First-principles data

AgCuIn4 (Fmmm), neutral interstitial silver (Ag_i), 24-atom cell, from the pure elements
functional: PET-OMat-S (machine-learned potential)
defect formation enthalpy ΔH_f: 0.40 eV